First-principles data

At the r2SCAN level, D022 VPt3 (I4/mmm) shows a density of states within about 0.2 eV of the Fermi level of 0.763 states/eV per atom, a mean Fermi velocity of 3.981 10⁵ m/s, a spin polarisation near the Fermi level of 43.11 % and a largest spin moment on one atom of 1.295 μB. When VPt3 (phase not stated) is measured, the ordered moment is 1 μB (for V, 1.7 K, atomically ordered).
According to rVV10, C14N2H6SeS (P1) (at 1.5 GPa) (remark: without LO-TO splitting) has a highest zone-center phonon of 3156 cm⁻¹.
At the SOGGA level, rhombohedral Bi2Hg3KRb2 (R-3m) shows a formation energy of -0.12 eV per atom.
According to r2SCAN, Ni3AgSb2Bi (Cm) (-1.5% uniaxial strain along [001]) has a density of states within about 0.2 eV of the Fermi level of 0.406 states/eV per atom, an energy relative to the unstrained cell of 1.378 meV/atom and a uniaxial stress, positive in tension of -1.659 GPa.